Crystal	Space group	System	Functional	Remark	Formation enthalpy [eV]
Rh2MgSi	Fm-3m	neutral Si_Mg center, 32-atom cell, from the pure elements	OFR2	-	0.5
La4As2TeS	Imma	neutral V_La center (next to 3 As, 1 S and 2 Te), 32-atom cell, from the pure elements	rMS-RPBEl	doubtful: it includes the strain energy of another functional's geometry	3.0
Ti2PdN	R-3m	neutral N vacancy, 28-atom cell, from the pure elements	r²SCAN+SOC	doubtful: it includes the strain energy of another functional's geometry	4.5
HgMg3S4	Cmmm	neutral V_Mg center (site 2 of 2), 32-atom cell, from the pure elements	PET-OMat-S+D3(BJ) (machine-learned potential)	-	4.8
Ce4Rh12Si	Im-3m	neutral Si-on-Rh antisite (12-fold site), 34-atom cell, from the pure elements	DFT (PBEsol)	-	-1.2
SnGe10Si	Cm	neutral Si_i center, 36-atom cell, from the pure elements	DFT-LDA	doubtful: it includes the strain energy of another functional's geometry	2.5
Y8SiBi3Te4	R-3m	neutral V_Y center (next to 2 Bi, 1 Si and 3 Te), 32-atom cell, from the pure elements	MACE-MPA-0 (machine-learned potential)	-	2.0
GaFeRuMn	R3m	neutral Fe_Ga center, 32-atom cell, from the pure elements	BEEF-vdW	doubtful: it includes the strain energy of another functional's geometry	1.2
GaIr4La2As3	P-4m2	neutral V_Ir center (site 3 of 3), 30-atom cell, from the pure elements	PET-MAD-S 1.6 (machine-learned potential)	-	0.7
RbO8	P4/mmm	neutral Li_i center, 36-atom cell, Rb-rich	r²SCAN+D3(BJ)	doubtful	-2.1
HfSc2S4	Cmmm	neutral V_S center (4-fold site), 28-atom cell, from the pure elements	r2SCAN meta-GGA	-	4.4
Tl2ThF6	P-62m	neutral V_F center (1-fold site), 27-atom cell, from the pure elements	r2SCAN meta-GGA	-	5.6
GaIn7P7Sb	Cm	neutral In_P center (site 1 of 7), 32-atom cell, from the pure elements	HSE06 hybrid DFT	doubtful: it includes the strain energy of another functional's geometry	2.7
AlAuHf	P63/mmc	neutral V_Al center, 36-atom cell, from the pure elements	r2SCAN meta-GGA	doubtful: the cell's symmetry or starting geometry may have kept it from a lower structure	1.9
Ti6Zr2Si7Ge	Cm	neutral V_Ti center (site 5 of 5), 32-atom cell, from the pure elements	DFT (PBEsol)	-	3.6
AlGaBN3	Cmc21	neutral B_i center, 24-atom cell, from the pure elements	r²SCAN+D3(BJ)-ATM	-	4.8
Ga4Se3S	P-6m2	neutral Ga-on-Se antisite (site 3 of 3), 48-atom cell, from the pure elements	r²SCAN+D3(BJ)-ATM	-	3.4
VMo2TaS8	P-6m2	neutral S vacancy (site 4 of 4), 36-atom cell, from the pure elements	r²SCAN+D3(BJ)	doubtful: it includes the strain energy of another functional's geometry	1.5
InCu3O2	Pccm	neutral Cu-on-In antisite, 24-atom cell, from the pure elements	vdW-DF	doubtful: it includes the strain energy of another functional's geometry	0.0
Ga6InAs7	Cm	neutral V_Ga center (site 5 of 6), 42-atom cell, from the pure elements	DFT (PBEsol)	doubtful: it relaxed to a cell whose proportions differ from the given one's by over 8%	3.1
In3RhIr2Mg3	P-62m	neutral In_Ir center, 27-atom cell, from the pure elements	PET-OMat-S (machine-learned potential)	-	0.4
CoNiCu	P4mm	neutral Cu-on-Co antisite (next to 4 Co, 4 Cu and 4 Ni), 54-atom cell, from the pure elements	r2SCAN meta-GGA	-	0.2
Ga5ZnO8	I-4m2	neutral V_Ga center (4-fold site), 28-atom cell, from the pure elements	SOGGA	doubtful: it includes the strain energy of another functional's geometry	1.8
CdMgRb2F6	Fm-3m	neutral V_F center, 30-atom cell, from the pure elements	HSE06 hybrid DFT	doubtful: it includes the strain energy of another functional's geometry	5.5
HgCd2S3	P63mc	neutral V_Cd center (site 2 of 2), 36-atom cell, from the pure elements	r²SCAN+D3(BJ)	-	4.4
InBaP	P4/nmm	neutral V_Ba center, 24-atom cell, from the pure elements	MACE-MPA-0 (machine-learned potential)	-	4.6
BiSr2F2	I4/mmm	neutral Bi_i center, 25-atom cell, from the pure elements	r²SCAN+D4+SOC	-	2.8
Cs2RuCl2Br4	I4/mmm	neutral Cl-on-Br antisite, 36-atom cell, from the pure elements	MS1	doubtful: it includes the strain energy of another functional's geometry	-0.3
TiTa2NbC4	P4/mmm	neutral Nb-on-Ta antisite, 32-atom cell, from the pure elements	r2SCAN meta-GGA	-	0.2
Bi3Ca5O12	P-62m	neutral V_Ca center (7-fold site), 40-atom cell, from the pure elements	DFT (PBEsol)	-	6.2
NbTi3Ge8	C222	neutral Ge_Ti center (site 1 of 2), 24-atom cell, from the pure elements	rev-vdW-DF2	doubtful: it includes the strain energy of another functional's geometry	3.9
ZnRh5Mg4	P4/mmm	neutral V_Zn center, 40-atom cell, from the pure elements	r2SCAN meta-GGA	-	3.1